{"compound": "WGeSi", "space_group": "I4mm", "system": "(110) surface, 11.5 Å film", "method": "rev-vdW-DF2", "remark": "doubtful: it includes the strain energy of another functional's geometry", "specific surface energy [J m-2]": 2.19}
{"compound": "(001)-oriented MoPt2-type VNi2 surface", "system": "3.8-Å-thick slab", "method": "GGA-PBEsol", "specific surface energy [J m-2]": 3.10}
{"compound": "(001)-oriented MnP-type NiSi surface", "space_group": "Pnma", "system": "5.6-Å-thick slab", "method": "SevenNet-l3i5 (machine-learned potential)", "specific surface energy [J m-2]": 1.75}
{"compound": "PtCu", "space_group": "P4mm", "system": "(110) surface, 3.9 Å film", "method": "MEAM (force field)", "specific surface energy [J m-2]": 1.80}
{"compound": "(100)-oriented HfSiO surface", "space_group": "P4/nmm", "system": "8.2-Å-thick slab", "method": "GGA-PBE", "specific surface energy [J m-2]": 1.08}
{"compound": "(110)-oriented ordered Sc0.6Ga0.4N surface", "space_group": "I4/mmm", "system": "8.8-Å-thick slab", "method": "GGA-PBEsol", "specific surface energy [J m-2]": 1.09}
{"compound": "hexagonal LaCl3", "space_group": "P63/m", "system": "(0001) surface, 6.6 Å film", "method": "PET-OMat-S+D3(BJ) (machine-learned potential)", "specific surface energy [J m-2]": 0.52}
{"compound": "(0001)-oriented C40 TaSi2 surface", "system": "8.7-Å-thick slab", "method": "PW91", "remark": "doubtful: it includes the strain energy of another functional's geometry", "specific surface energy [J m-2]": 2.33}
{"compound": "(001)-oriented tetragonal BaO2 surface", "space_group": "I4/mmm", "system": "13.5-Å-thick slab", "method": "GGA-PBEsol", "specific surface energy [J m-2]": 0.29}
{"compound": "(10-10)-oriented TiPdGe surface", "space_group": "P-62m", "system": "13.2-Å-thick slab", "method": "optB88-vdW", "remark": "doubtful: it includes the strain energy of another functional's geometry", "specific surface energy [J m-2]": 1.63}
{"compound": "(110)-oriented cubic LiI surface", "system": "17.0-Å-thick slab", "method": "PET-OMAD-S (machine-learned potential)", "specific surface energy [J m-2]": 0.22}
{"compound": "(100)-oriented Ir3Ni2 surface", "space_group": "C2/m", "system": "7.5-Å-thick slab", "method": "LDA", "remark": "doubtful: it includes the strain energy of another functional's geometry", "specific surface energy [J m-2]": 3.57}